Formula & Space group & System & Theory & Result & experiment \\
\hline
YIn4N5 & P21 & - & r²SCAN & computed VBM–CBM gap 1.07 eV & - \\
Ni2CrO5 & I41/amd & - & r2SCAN+U & shear elastic modulus 62 GPa; Young's modulus (Y) 160 GPa & - \\
AlWO$_{5}$ & P4/nmm & - & r2SCAN+rVV10 & formation energy per atom -2.31 eV atom⁻¹ & - \\
InSi$_{6}$ & Cmmm & - & r²SCAN & ρ 3.18 g/cc; energy relative to competing phases 22 meV/atom; atomisation energy per atom 4.32 eV atom⁻¹; electronic density of states at the Fermi level N(E$_{F}$) 0.08 per eV per atom & - \\
Ag$_{5}$S$_{3}$ & P$\bar{4}$3m & - & r2SCAN+rVV10 & net spin moment 0.00 μB/atom & - \\
Mn$_{3}$RuN & Pm$\bar{3}$m & double counting: fixed, bands: r2scan, kelvin: 600 & r2SCAN+DMFT at 600 K with a fixed double counting & share of the density of states projected onto magnetic ions at the poorer gap edge in dynamical mean-field theory (0 if there is no gap or a wide band sets it) 0.00 % & - \\
Ba3Cu2O5 & Immm & - & r²SCAN & net spin moment 0.00 μB/atom & - \\
LaCuTc2O6 & P42/nmc & - & r2SCAN+U & formation energy per atom -2.09 eV atom⁻¹ & - \\
Ag2HfSiO5 & Fmmm & - & r²SCAN & ρ 7.31 g/cc; energy relative to competing phases 82 meV/atom; atomisation energy per atom 5.71 eV atom⁻¹ & - \\
rhombohedral CsRuO3(ClO3) & No. 166 & - & r²SCAN & net spin moment 0.03 μB/atom & - \\
Fe$_{2}$MoO$_{6}$ & Cc & - & r2SCAN+U & ρ 4.46 g/cc; energy relative to competing phases 88 meV/atom & - \\
InGeSb & C2/m & - & r2SCAN+rVV10 & shear elastic modulus 22 GPa; Young's modulus (Y) 55 GPa & - \\
MgCN$_{2}$ & C2/m & - & r2SCAN+rVV10 & formation energy per atom -0.75 eV atom⁻¹ & MgCN2 (R-3m): formation enthalpy = -60.3 kcal/mol, or -0.654 eV/atom (298 K) \\
Mo$_{3}$CrRh$_{11}$Pt & Amm2 & - & PBEsol & average volume per atom 13.7 A^3/atom & - \\
orthorhombic CoTe$_{2}$ & - & - & r²SCAN & bulk modulus 75 GPa & - \\
Nb$_{6}$Sn$_{5}$ & P6$_{3}$/mmc & - & r²SCAN & average volume per atom 19.9 A^3/atom & - \\